With RPBE, we obtain for P on the Sc site at the Σ11 (113)[1-10] symmetric tilt grain boundary in L1_2 Al3Sc (Γ = 1/1.11 atoms/nm²) (remark: not checked against measurements; the solute relaxes over 1 Å off that site) a segregation energy from a substitutional site in bulk Al3Sc (negative if bound) (most stable site) of -1.28 eV.